Simulation summary

With SevenNet-l3i5 (machine-learned potential), we obtain for orthorhombic In₂Si₂₅C₂₇ (space group Imm2) (middle dopant–dopant configuration) a pair binding energy (negative = bound) of -0.176 eV. With DFT (PBEsol), we obtain for trigonal Si₆CN₇ (space group P3̄) (far configuration) a pair binding energy (negative = bound) of -0.127 eV. Calculations on hexagonal Na₈CdSb₃ (space group P6̄) (far configuration) with r2SCAN meta-GGA (remark: doubtful: it includes the strain energy of another functional's geometry) yield a pair binding energy (negative = bound) of -0.024 eV. With SevenNet-0 (machine-learned potential), we obtain for a free-standing 2D crystal of BC₈ (far configuration) a pair binding energy (negative = bound) of -0.006 eV. Calculations on GeSn3PO7 (space group Pmm2) (middle pair) with DFT-LDA (remark: doubtful: it includes the strain energy of another functional's geometry) yield a pair binding energy (negative = bound) of -1.406 eV. Calculations on triclinic Al₂B₁₂CN₁₃ (space group P1) (far configuration) with MACE-MPA-0 (machine-learned potential) (remark: doubtful: it includes the strain energy of another functional's geometry) yield a pair binding energy (negative = bound) of -0.340 eV. Calculations on monoclinic AgCu₇PbN₃ (space group Cm) (far configuration) with CHGNet 0.3.0 (machine-learned potential) (remark: doubtful: the cells may differ in a second way, such as a distortion that only some of them made, so their differences needn't come from the stated change) yield a pair binding energy (negative = bound) of -0.504 eV. Calculations on HfNb8N9 (space group Imm2) (close pair) with vdW-DF-cx (remark: doubtful: it includes the strain energy of another functional's geometry) yield a pair binding energy (negative = bound) of 0.072 eV. Calculations on rhombohedral In₇Sb₇S₇P₂Te₁₂ (space group R3) (far configuration) with CHGNet 0.3.0+D3(BJ) (machine-learned potential) yield a pair binding energy (negative = bound) of 0.257 eV. With r2SCAN+SOC, we obtain for orthorhombic Th₄Al₇Zn (space group C222₁) (middle dopant–dopant configuration) (remark: doubtful: it includes the strain energy of another functional's geometry) a pair binding energy (negative = bound) of 0.008 eV. With DFT (PBEsol), we obtain for Y2Sc2Si2O9F (space group P1) (close pair) (remark: doubtful: the reference from which the result counts may be unsound) a pair binding energy (negative = bound) of -1.806 eV. Calculations on triclinic Al₁₃Ge₂P₁₂As₃ (space group P1) (far configuration) with DFT (PBE) (remark: doubtful: the reference from which the result counts may be unsound) yield a pair binding energy (negative = bound) of -0.044 eV. Calculations on rhombohedral Si₇P (space group R3̄m) (near configuration) with GFN1-xTB (tight binding) yield a pair binding energy (negative = bound) of -0.236 eV. With MACE-MPA-0 (machine-learned potential), we obtain for triclinic Li₅CuNb₂S₈ (space group P1) (near configuration) a pair binding energy (negative = bound) of 0.002 eV. Calculations on triclinic Pd₂Ga₉Pb (space group P1) (middle dopant–dopant configuration) with PET-OMAD-S (machine-learned potential) yield a pair binding energy (negative = bound) of -0.912 eV. Calculations on triclinic Si₄O₇N (space group P1) (near configuration) with PET-OMat-S (machine-learned potential) yield a pair binding energy (negative = bound) of -0.406 eV. Calculations on Ca6Cu3Al19Sn2 (space group P2) (far pair) with AM05 (remark: doubtful: it includes the strain energy of another functional's geometry) yield a pair binding energy (negative = bound) of 0.321 eV. With PBE+D3(BJ), we obtain for orthorhombic MgAl₇P₈ (space group Fmm2) (near configuration) (remark: doubtful: it includes the strain energy of another functional's geometry) a pair binding energy (negative = bound) of 0.035 eV. With GFN1-xTB (tight binding), we obtain for orthorhombic GaAl₆SiAs₈ (space group Pmm2) (far configuration) (remark: doubtful: it relaxed to a cell whose proportions differ from the given one's by over 8%) a pair binding energy (negative = bound) of -0.495 eV. Calculations on Zr3Ti10Mo2N15 (space group C2/m) (far pair) with PET-MAD-S 1.6 (machine-learned potential) yield a pair binding energy (negative = bound) of 0.135 eV. With PBE+D4+U, we obtain for Zn9Te8Cl (space group Cm) (middle pair) (remark: doubtful: it includes the strain energy of another functional's geometry) a pair binding energy (negative = bound) of 0.060 eV. Calculations on trigonal Al₇SnSe₆S₂ (space group P3m1) (near configuration) with rev-vdW-DF2 (remark: doubtful: it includes the strain energy of another functional's geometry) yield a pair binding energy (negative = bound) of -0.094 eV. Calculations on Sc9Al9S2N16 (space group P3) (close pair) with MACE-MPA-0 (machine-learned potential) (remark: doubtful) yield a pair binding energy (negative = bound) of -0.170 eV. With PET-OMAD-S (machine-learned potential), we obtain for monoclinic CdPd₇Si₄ (space group Cm) (middle dopant–dopant configuration) (remark: doubtful: the cells may differ in a second way, such as a distortion that only some of them made, so their differences needn't come from the stated change) a pair binding energy (negative = bound) of -0.776 eV.